Calculated properties

the α-ThSi2-type lanthanum digermanide (103) surface was studied in r2SCAN meta-GGA, where its surface energy γ equals 0.65 J m⁻².
the FeCo4Al (310) surface in No. 12 was studied in r2SCAN meta-GGA, where its ΔE_O* (r2SCAN) equals -0.907 eV.
KNbS2 in No. 194 was studied in HSE06 hybrid DFT, where its calculated smallest valence-to-conduction band separation at the same k-point equals 1.60 eV and its calculated band gap including spin-orbit coupling equals 1.28 eV.
CaB2C6 in No. 42 was studied in HSE06 hybrid DFT, where its calculated energy gap equals 1.04 eV.
Within r²SCAN+rVV10, BaAc5Se8 in No. 82 is found to have a mean atomic volume of 29.7 Å3/atom.
the TaSi15B8P8 (11-2) surface in No. 5 was studied in r2SCAN meta-GGA, where its surface energy γ equals 1.44 J m⁻².
Within r2SCAN meta-GGA, Mg2PtSi in No. 194 is found to have an incompressibility of 109 GPa.
Within r2SCAN meta-GGA, Th2Pd2Bi in No. 127 is found to have a shear modulus μ of 28 GPa and a tensile modulus of 78 GPa.